When a neutral interstitial H atom (Hᵢ) in Au₃Pd₁₂Sb [P4/mmm] (32-atom cell, chemical potentials of the pure elements) is calculated with N12 (remark: doubtful: it includes the strain energy of another functional's geometry), the formation energy is -0.20 eV.
When a neutral O interstitial in Hf2GeSiO8 [Cmmm] (24-atom cell, from the pure elements) is calculated with HSE06 (remark: doubtful: it includes the strain energy of another functional's geometry), the formation energy is 1.32 eV.
We ran GAM on a neutral Cr vacancy (site 2 of 3) in Ta3VCr7Al [P3m1] (36-atom cell, from the pure elements) (remark: doubtful: it includes the strain energy of another functional's geometry) and found that its formation energy is 3.55 eV.
We ran vdW-DF-C09 on a neutral missing Se atom (V_Se) (site 1 of 2) in GeSc₄Se₃ [I4/mmm] (32-atom cell, chemical potentials of the pure elements) (remark: doubtful: it includes the strain energy of another functional's geometry) and found that its formation energy is 4.39 eV.
We ran HSE06+D3(BJ) on neutral antisite Se on the Te sublattice (Se_Te) (3-fold site) in SeTe₂ [R3m] (Te-rich limit, 48-atom supercell) (remark: doubtful: it includes the strain energy of another functional's geometry) and found that its formation energy is -0.21 eV.
When neutral antisite Cu on the Pt sublattice (Cu_Pt) in CuPd₆Pt [P4/mmm] (32-atom cell, chemical potentials of the pure elements) is calculated with HSE06 (remark: doubtful: it includes the strain energy of another functional's geometry), the formation energy is -0.55 eV.
We ran r²SCAN on a neutral Ni-on-Sb antisite (4-fold site) in La2PdNi4Sb3 [P-4m2] (30-atom cell, from the pure elements) and found that its formation energy is 2.83 eV.
We ran HSE06 on a neutral P-on-Sn antisite in BaPd4SnP2 [P4/mmm] (32-atom cell, from the pure elements) (remark: doubtful: it includes the strain energy of another functional's geometry) and found that its formation energy is 0.74 eV.